Calculated properties

With r²SCAN, we obtain for the (11-20) surface of CdZnTe2 (P3m1) (4.4 Å film) a mean distance to the closest neighbouring atom of 2.622 Å, an extent of the slab's atomic coordinates along the surface normal of 2.914 Å and a minimum interatomic distance of 2.571 Å.